Task: estimate the r²SCAN+rVV10 result for the reaction In(CH3)3(g) → In(CH3)2* + CH3* (dissociative adsorption) at two atoms of one trimer (bare As and bare As) on InAs (111)B (clean, 2x2 reconstruction) (1.92 nm² supercell).
Answer: transition-state interatomic distance of the In–As bond made in the reaction 2.80 Å, transition-state interatomic distance of the C–As bond made in the reaction 2.43 Å, d(In–C) at the TS (bond cleaved) 2.49 Å and lower bound on the imaginary vibrational wavenumber of the transition state 160 cm-1